First-principles data

r²SCAN+rVV10 predicts that Ba3Pt2 (R-3m) has an atomic volume of 39.8 Å³/atom. r2SCAN predicts that the (0 1 0) triclinic La2W2O9 surface (top layer W, then 2 O, from the bulk band edges) has an E_vac − E_CBM of 4.07 eV. r2SCAN predicts that the (100) surface of YWC2 (Pnma) (ending in C over C and YW) has an electron work function of 4.12 eV. r²SCAN with HSE06 band edges predicts that an O-site vacancy in corundum-type Mg4Ta2O9 (6f site at (0.29, 0, 0.25), at the chemical potential limit giving the lowest defect formation energy) (remark: further charges may be stable) has a defect formation energy E^f for a mid-gap Fermi level of 0.61 eV. HSE06 predicts that a F substitutional on O in Bi2TeO6 (P2_1/c, monoclinic) (atomic position 4e: 0.26, 0.78, 0.1) has an E(+1/-1) - E_VBM of 3.18 eV and an E_CBM - E(+1/-1) of 1.74 eV. r²SCAN with HSE06 band edges gives a Pd-site vacancy in Rb3PdH5 (P4/mbm, tetragonal) an E(+2/+1) - E_VBM of 1.88 eV, an E_CBM - E(+2/+1) of 1.92 eV, an E(+1/0) - E_VBM of 1.93 eV, an E_CBM - E(+1/0) of 1.87 eV, an E(0/-2) - E_VBM of 3.35 eV and an E_CBM - E(0/-2) of 0.45 eV. r²SCAN with HSE06 band edges predicts that a Sm substitutional on Lu in Lu2Ti4O11 (C2/c, monoclinic) (Δμ at the growth limit of lowest defect ΔHf) (remark: further charges may be stable) has a defect formation energy at the valence band maximum (q = 0) of 0.27 eV. RPA+ on r²SCAN's orbitals gives Mn_i migration in β-Ga2O3 (q=+2, unpaired electrons: 5) (remark: this method missed its lab check) a migration energy Em parallel to [0 1 0] of 0.63 eV. r²SCAN with HSE06 band edges gives a Ti substitutional on Nb in Cu3NbSe2S2 (Cmm2, orthorhombic) (Δμ at the growth limit of lowest defect ΔHf) a defect formation energy E^f for a mid-gap Fermi level of -0.28 eV. HSE06 gives a Ca-site vacancy in Ca3AlP3 (Pnma, orthorhombic) (Wyckoff site 4c, atomic coordinates 0.35, 0.25, 0.0) (remark: further charges may be stable) an E(+2/-1) - E_VBM of 0.36 eV, an E_CBM - E(+2/-1) of 1.20 eV, an E(-1/-2) - E_VBM of 0.38 eV and an E_CBM - E(-1/-2) of 1.18 eV. r²SCAN with HSE06 band edges gives Cl on O's site in Bi6ZnO7(PO4)2 (C2) (site 4c at 0.07 0.91 0.71) (remark: further charges may be stable) a number of singly occupied orbitals in the +1 charge state of 0.00 and a number of singly occupied orbitals in the 0 charge state of 1. r²SCAN with HSE06 band edges gives a Si-site vacancy in gittinsite (CaZrSi2O7) an E(+3/+2) - E_VBM of 1.51 eV, an E_CBM - E(+3/+2) of 5.08 eV, an E(+2/+1) - E_VBM of 1.94 eV, an E_CBM - E(+2/+1) of 4.65 eV, an E(+1/0) - E_VBM of 2.25 eV and an E_CBM - E(+1/0) of 4.35 eV. HSE06 predicts that an In substitutional on Sn next to a Nb substitutional on Sn in tetragonal rutile SnO2 (remark: shallow levels aren't counted) has a maximum stable charge of 1 e and a minimum stable charge of 0 e. r²SCAN with HSE06 band edges gives Ba on Cs's site in CsK2Ho(PO4)2 (P-3m1) (in the growth that favours it most) a defect formation energy at the valence band maximum (q = +1) of -2.93 eV, a defect formation energy at the valence band maximum (q = 0) of 2.33 eV and a defect formation energy at the valence band maximum (q = -1) of 8.57 eV. r²SCAN with HSE06 band edges gives interstitial H in Hg2(AsO4)F (C2/c) (in equilibrium with the phases into which the crystal would decompose) a defect formation energy E^f for a mid-gap Fermi level of -0.08 eV. r²SCAN with HSE06 band edges predicts that an interstitial H atom in Hf3GeO8 (P-43m, cubic) (Δμ at the growth limit of lowest defect ΔHf) has a defect formation energy E^f for a mid-gap Fermi level of 1.13 eV. r2SCAN predicts that the (1 0 0) Cs3PuO4(OH)2·3H2O surface (C2/c, monoclinic) (top layer half a plane of CsO, then H) has a γ_surf of 0.27 J/m^2. r²SCAN with HSE06 band edges gives a Li substitutional on Ca in CaCN2 (R-3m, rhombohedral) (remark: further charges may be stable) a number of singly occupied orbitals in the 0 charge state of 1 and a number of singly occupied orbitals in the -1 charge state of 0.00. HSE06 gives a Fe substitutional on Cd in Cd2SeS (P-4m2, tetragonal) an E(+1/0) - E_VBM of 0.49 eV and an E_CBM - E(+1/0) of 1.27 eV. r2SCAN predicts that a neutral O vacancy in Ta9VO25 (I-4) (site 8g at 0.06 0.43 0.49, O-rich) has an energy of formation of 5.05 eV. r²SCAN+rVV10 predicts that the (1 0 1) AgMg2GaSe4 surface (I-42m, tetragonal) (top layer half a plane of Ag, then Se) has a γ_surf of 0.64 J/m^2. HSE06 gives the (1 1 0) In7GaO12 surface (C2/c, monoclinic) (top layer InO2, then In2O2, from the bulk band edges) an E_vac − E_VBM of 6.91 eV. r²SCAN with HSE06 band edges gives a Eu substitutional on In in PtIn6Ge2O9 (Fm-3m, cubic) a number of singly occupied orbitals in the +2 charge state of 6, a number of singly occupied orbitals in the +1 charge state of 7, a number of singly occupied orbitals in the 0 charge state of 8 and a number of singly occupied orbitals in the -1 charge state of 7. HSE06 predicts that the (1 1 2) LiCaUF8 surface (I-4, tetragonal) (top layer F, then F and F, from the bulk band edges) has an E_vac − E_CBM of 5.98 eV.